| crystal | space group | theory | result |
|---|---|---|---|
| Ru7B3 | P63mc | DFT-r2SCAN | rms atomic displacement of ruthenium per Cartesian direction at 298 K 0.060 Å; rms atomic displacement of boron per Cartesian direction at 298 K 0.077 Å |
| MnPt3 | I4/mmm | DFT-PBEsol | plasma energy ħω_p per spin 2.6 eV; Fermi-level DOS for each spin direction 0.40 per eV per atom; electron-phonon coupling strength for carriers of either spin 0.27; transport electron-phonon coupling constant for each spin channel 0.27 |